ωB97X-D3(BJ) gives gaseous MoCl5(thf) (name: pentachloro(tetrahydrofuran)molybdenum) a maximum Hirshfeld Nα − Nβ on one Cl atom of 0.07 and a Hirshfeld spin population on the tetrahydrofuran ligand of 0.02. ωB97X-D3(BJ) predicts that gaseous ScCl3(py)⁺ (doublet, cation of: trichloro(pyridine)scandium) has a maximum Hirshfeld Nα − Nβ on one Cl atom of 0.50 and a Hirshfeld spin population on the C5H5N ligand of 0.00.